beta-Si3N4 (space group P63/m), started as P63/m by PBE+D3 (remark: doubtful: it includes the strain energy of another functional's geometry) => ΔE (vs. P31c phase) -2.64 meV/atom